DFT results

monoclinic Co2Fe in C2/m, no. 12; HISS; theoretical band-gap energy: 0.0 eV
PbPtHf, (110)-oriented film, thickness ~11 Å, Ge replacing the outermost Pb atoms; DFT-HSE06; theoretical band-gap energy: 0.0 eV
Cu5Au, (10-10)-oriented film, t_film ≈ 12 Å, surface ∥ parent {11-20}_hex; DFT-HSE06; theoretical band-gap energy: 0.0 eV
rhombohedral SnMnTl2Cl6 in R-3, no. 148; DFT-HSE06 (remark: not the ground state); theoretical band-gap energy: 3.1 eV
Ba2YOsO6 in Fm-3m; DFT-r2SCAN (remark: not the ground state); theoretical band-gap energy: 0.7 eV
Pt8Ag3PdGe4 in Cm; HISS+SOC; theoretical band-gap energy: 0.0 eV
orthorhombic Cu2Ti(100) in Cmcm, no. 63, t_film = 15.7 Å; HISS; theoretical band-gap energy: 0.0 eV
cubic ZnIrScY(110) in F-43m, no. 216, t_film = 9.5 Å; DFT-r2SCAN; theoretical band-gap energy: 0.0 eV
orthorhombic Ti2PbBaO6 in Pmm2, no. 25; HISS; theoretical band-gap energy: 3.7 eV
PdMgF4, (010)-oriented film, ~13 Å thick ({110} of the parent tetragonal lattice), outermost F replaced by H; SG4; theoretical band-gap energy: 0.0 eV
orthorhombic MgPb2GeSe3S in Pmm2, no. 25; MN15; theoretical band-gap energy: 2.1 eV
tetragonal In4AgAu(101) in P4/mmm, no. 123, t_film = 15.1 Å; OFR2; theoretical band-gap energy: 0.0 eV